We ran LDA on trigonal In3N2P in P3m1 and found that its density of electronic states g(E) within roughly 0.4 eV on either side of the Fermi level is 0.079 states/eV per atom.

When the (100) surface of Cs2CaCl2I2 in I4/mmm (8.1 Å film) is calculated with HSE03, the electron affinity χ is 1.50 eV.

When the (11-20) hexagonal MoRuGe surface in P-6m2 (10.5 Å thin film) is calculated with rev-vdW-DF2, the work function Φ is 4.79 eV.

When monoclinic Pd8BiP3 in Cm is calculated with r²SCAN, the mean separation ⟨d⟩ between phosphorus and its 6 closest neighbors is 2.419 Å and the mean separation ⟨d⟩ between bismuth and its 6 closest neighbors is 2.820 Å.